Formula & Space group & System & Method & E$_{form}$ [eV per atom] \\
\hline
Ga25Al12B36 & P-1 & no spin & r²SCAN & 0.05 \\
Al$_2$WO$_6$ & #136 & - & r2SCAN+U & -2.86 \\